DFT results

Formula	Symmetry	Case	Theory	Result
Ca2Zr2S5	P-3m1	wavelength: 633, thickness: 10	DFT-PBE	CIELAB chroma C*_ab 18; solar absorptivity of a planar surface 67 %; luminous transmittance T_lum at a film thickness of 10 nm 78 %; width of the photon-energy interval showing hyperbolic behaviour 0.65 eV
TiNbSe₃S₃	#6	wavelength: 633, thickness: 10	DFT-r2SCAN	CIELAB chroma C*_ab 4; solar absorptivity of a planar surface 56 %; visible light transmittance of a film 10 nm thick 49 %; width of the photon-energy interval showing hyperbolic behaviour 0.77 eV; difference in reflectivity between polarization directions at a wavelength of 633 nm 26 points